With r2SCAN, we obtain for S2Sn (Pbcn) an E_f of -0.3 eV atom⁻¹. In experiments on S2Sn (P-3m1), the formation enthalpy is -167 kJ/mol (298 K).
With HISS, we obtain for NiSi2V2 (Immm) a density of states N(E) averaged over approximately E_F ± 0.2 eV of 0.174 states/eV per atom.
With OFR2, we obtain for AlPt2V (Fm-3m) an optical reflectivity at a wavelength of 589 nm of 46.04 %, a real refractive index (589 nm) of 1.897, an Im(ñ) at 589 nm of 2.381, a real refractive index (193 nm) of 1.602 and an Im(ñ) at 193 nm of 2.101.
Calculations on BaHLiO (P4/nmm) with rMGGAC yield a calculated lowest direct bandgap of 2.885 eV.
Calculations on AgBr4CoCu (I-4) with r2SCAN (remark: doubtful) yield a reciprocal of the direction-averaged inverse hole effective mass of 2.578 m_0.
Calculations on CuEuGe3 (I4mm) with PBEsol+SOC yield a density of states N(E) averaged over approximately E_F ± 0.2 eV of 0.561 states/eV per atom, a largest single-site spin moment (m_max) of 6.503 Bohr magnetons and a maximum on-site orbital magnetic moment (absolute value) of 0.277 Bohr magnetons.
With optB88-vdW, we obtain for monoclinic InSe (+1.12% shear strain between [010] and [100]) an E_strain of 0.226 meV atom⁻¹ and a shearing stress of 0.231 GPa.
Calculations on AgRh2V (Ama2) with PBEsol yield an E_f of -0.1 eV atom⁻¹.